{"formula": "Sn₃La₄", "sg": "No. 148", "xc": "optB88-vdW", "ΔHf [eV/atom]": -0.7}
{"formula": "PdTa₂Sb₃", "sg": "No. 115", "xc": "BLYP", "ΔHf [eV/atom]": 0.1}
{"formula": "ReNb2WSe8", "sg": "Pmm2", "xc": "r2SCAN+rVV10", "ΔHf [eV/atom]": -0.8}
{"formula": "ZrScGa4", "sg": "P6/mmm", "xc": "LDA", "remark": "doubtful: it includes the strain energy of another functional's geometry", "ΔHf [eV/atom]": -0.6}
{"formula": "In3GaTe4", "sg": "Pmmm", "xc": "PBEsol", "ΔHf [eV/atom]": -0.3}
{"formula": "CoLaH₅", "sg": "No. 71", "xc": "LDA", "remark": "doubtful: it includes the strain energy of another functional's geometry", "ΔHf [eV/atom]": -0.6}
{"formula": "Sb₄Se₃", "sg": "No. 166", "xc": "r2SCAN+D3(BJ)", "ΔHf [eV/atom]": -0.2}
{"formula": "CrNi3S4", "sg": "P-43m", "xc": "r2SCAN", "ΔHf [eV/atom]": -0.6}
{"formula": "In₃Au₃Ni₄", "sg": "No. 10", "xc": "BLYP", "ΔHf [eV/atom]": 0.0}
{"formula": "Ir₂ZrTiY", "sg": "No. 119", "xc": "r2SCAN", "ΔHf [eV/atom]": -0.9}
{"formula": "AlNi₁₂Sb₃", "sg": "No. 123", "xc": "LDA", "remark": "doubtful: it includes the strain energy of another functional's geometry", "ΔHf [eV/atom]": -0.3}
{"formula": "TlWCl₆", "sg": "No. 216", "xc": "PBEsol", "ΔHf [eV/atom]": -1.0}
{"formula": "AgPSe", "sg": "No. 62", "xc": "r2SCAN+D3(BJ)", "remark": "doubtful: it includes the strain energy of another functional's geometry", "ΔHf [eV/atom]": -0.1}
{"formula": "Sr3Al3Ge2TaO14", "sg": "P321", "xc": "HSE06", "ΔHf [eV/atom]": -2.8}
{"formula": "Al₆NbTa", "sg": "No. 65", "xc": "HSE06", "remark": "doubtful: it includes the strain energy of another functional's geometry", "ΔHf [eV/atom]": -0.5}
{"formula": "Co₃Cr", "sg": "No. 47", "xc": "RPA@PBEsol", "remark": "doubtful: it includes the strain energy of another functional's geometry", "ΔHf [eV/atom]": 0.1}
{"formula": "Sc₂SbBi", "sg": "No. 166", "xc": "HSE06", "ΔHf [eV/atom]": -1.0}
{"formula": "Mg4STe3", "sg": "R3m", "xc": "MACE-MPA-0 (machine-learned potential)", "ΔHf [eV/atom]": -1.0}
{"formula": "U₃As₄", "sg": "No. 220", "xc": "MS0", "remark": "doubtful: it includes the strain energy of another functional's geometry", "ΔHf [eV/atom]": -0.6, "experiment": "formation enthalpy -720 kJ/mol (298.15 K)"}
{"formula": "OsBaGeO₆", "sg": "No. 162", "xc": "TM", "remark": "doubtful: it includes the strain energy of another functional's geometry", "ΔHf [eV/atom]": -1.6}
{"formula": "Ag₂PdY₃", "sg": "No. 123", "xc": "r2SCAN+rVV10", "remark": "doubtful: it includes the strain energy of another functional's geometry", "ΔHf [eV/atom]": -0.5}
{"formula": "Cu₃V", "sg": "No. 225", "xc": "r2SCAN", "ΔHf [eV/atom]": 0.2}
{"formula": "Ti₂Hf₃Se₇Te₃", "sg": "No. 156", "xc": "vdW-DF-C09", "remark": "doubtful: it includes the strain energy of another functional's geometry", "ΔHf [eV/atom]": -1.1}
{"formula": "RuCu3Ni5", "sg": "I-4m2", "xc": "PBEsol", "ΔHf [eV/atom]": 0.7}
{"formula": "PbInTi₄N₂", "sg": "No. 187", "xc": "r2SCAN", "ΔHf [eV/atom]": -1.1}
{"formula": "Pb2ZrSnO6", "sg": "P4mm", "xc": "MACE-MPA-0 (machine-learned potential)", "ΔHf [eV/atom]": -2.1}
{"formula": "NiCo", "sg": "Pm-3m", "xc": "RPA@PBEsol", "remark": "doubtful: it includes the strain energy of another functional's geometry", "ΔHf [eV/atom]": 0.1}
{"formula": "Ge₄SF₆", "sg": "No. 146", "xc": "r2SCAN+rVV10", "ΔHf [eV/atom]": -1.8}
{"formula": "CuMgPI", "sg": "No. 25", "xc": "r2SCAN", "ΔHf [eV/atom]": -0.4}
{"formula": "PdRbCsC₂", "sg": "No. 156", "xc": "HSE06", "ΔHf [eV/atom]": 0.0}
{"formula": "Al₅Pt", "sg": "No. 164", "xc": "PET-OMat-S (machine-learned potential)", "ΔHf [eV/atom]": -0.3}
{"formula": "LiK₂Rb₃Sb₂", "sg": "No. 166", "xc": "PET-OMat-S+D3(BJ) (machine-learned potential)", "ΔHf [eV/atom]": -0.4}